tetragonal Co-Ru compound CoRu [P4/mmm]; DFT (r2SCAN) (remark: doubtful: it includes the strain energy of another functional's geometry); mixing energy relative to Co and Ru in the Fm-3m structure: 205.2 meV atom⁻¹